formula, case, method, remark, length of the C–H bond [angstrom], length of the C–O bond [angstrom], vertical offset Δz from the highest non-H atom of the pre-adsorption surface [angstrom]
α-cristobalite SiO2(101) with 4.9 single silanols per nm², "C atom (in C7H11HfO2; bonded to 3 H and O) of the adsorbed product of the step O-Hf(MeCp)2(OMe)* + H2O → O-Hf(MeCp)(OH)(OMe)* + MeCpH (earlier: Hf(MeCp)2Me(OMe) binds at O-H and loses Me as CH4), coverage 0.61 per nm²", r2SCAN+rVV10, the product may have lower forms, 1.09, 1.41, 1.9